Calculated properties

We ran r²SCAN, averaged at 300 K, over all directions on Ca3In2Si3O12 in Ia-3d and found that its average hole effective mass is 14.04 m_0.
We ran r2SCAN on cubic Ca4Pd3Ag intermetallic in Im-3m (spin-orbit: if heavy) and found that its lowest principal value of ρe-ph at room temperature from r2SCAN with any correction for spin-orbit interaction is 8.51 μΩ cm, its ρ_max/ρ_min over directions (r2SCAN, SOC-corrected where applicable) is 1.00, its r2SCAN Ziman electron-phonon resistivity at 77 K, SOC-corrected where applicable is 1.84 μΩ cm, its temperature coefficient of the phonon-limited resistivity at room temperature (r2SCAN, with any spin-orbit correction) is 0.344 % per K, its electron momentum relaxation time at room temperature (Drude model) is 25.9 fs and its intraband plasma energy at the r2SCAN level is 4.71 eV.
When rhombohedral B2 N2 Zr3 in R3m is calculated with r2SCAN, the average volume per atom is 11 Å³ per atom.
When chalcopyrite CuInS2 (temperature: 300) is calculated with HSE06, the lattice contribution to the thermal conductivity at room temperature, maximum over all directions (Boltzmann transport, HSE06) is 9.53 W/(m K), the direction-averaged LTC in the isotopically pure limit at room temperature (phonon BTE at the HSE06 level) is 8.95 W/(m K), the four-phonon contribution to the total scattering rate of heat-carrying phonons at room temperature (HSE06) is 22 %, the phonon mean free path at which the normalized cumulative κL reaches 0.5 (BTE with HSE06, T = 300 K) is 265.5 nm, the lattice thermal conductivity along the a axis at room temperature from the Boltzmann transport equation with HSE06 is 8.62 W/(m K) and the κph,b (300 K, HSE06 BTE) is 8.62 W/(m K). As measured, it has a thermal conductivity of 0.037 W/(cm K) (chalcopyrite).
When rhombohedral LiY3MgAs4 (lithium yttrium magnesium arsenide) in R3m (temperature: 300, mass of: Y, mass: 150.4) is calculated with Boltzmann equation in r²SCAN+rVV10, with Y's mass set to 150.4, the Tr(κph)/3 at room temperature from the phonon Boltzmann equation at the r2SCAN level, with one atomic species assigned a different mass is 7.44 W/(m K), the r2SCAN Boltzmann-transport lattice thermal conductivity κl along the best-conducting direction at room temperature after mass substitution on one element is 8.19 W/(m K), the κ_lat along the lowest-conductivity axis (T = 300 K, BTE, r²SCAN, mass of one atomic species changed) is 5.93 W/(m K), the κ_lat anisotropy ratio (max/min) at room temperature from the r2SCAN phonon BTE with mass substitution on a single element is 1.38, the r2SCAN BTE isotope-pure κph at room temperature, averaged over directions, with one element assigned a different mass is 7.45 W/(m K) and the average phonon linewidth-to-frequency ratio at room temperature from the r2SCAN Boltzmann transport equation with the mass of one element modified is 0.72 %.
When wurtzite InN in P63mc is calculated with r2SCAN, the net magnetic moment μ is 0.0 μB/atom.
When Ta3N4 in I4/mmm is calculated with r²SCAN+rVV10, the photon-energy span of the hyperbolic band is 0.84 eV, the chroma is 25, the lightness in CIE L*a*b* colour space is 84, the a* (CIE 1976 L*a*b*) is 4, the b* (yellowness/blueness) is 25 and the lowest plasma energy Ep over electric-field directions is 3.21 eV.
We ran r²SCAN+rVV10 on trigonal Mg5Pd5Sb (magnesium palladium antimonide) in P3m1 and found that its bulk modulus K is 100 GPa.
When rhombohedral Ru3Rh intermetallic in R-3m is calculated with r2SCAN, the net magnetic moment μ is 0.0 μB/atom.
When rhombohedral Cs4SnBr6 (cesium tin bromide) in R-3c (start: r²SCAN) is calculated with G0W0@r²SCAN, the minimum direct G0W0 band gap (r2SCAN starting point) is 5.56 eV and the difference between the direct and fundamental band gaps (G0W0 from r2SCAN) is 0.03 eV.
When trigonal F1 K1 Mo1 O2 in P3_121 is calculated with r²SCAN+rVV10, the bulk modulus K is 142 GPa.
We ran r2SCAN on the (100) surface plane of tetragonal Al1 N1 O1 Zn1 in I4_1md and found that its surface energy per unit area is 1.0 J/m2.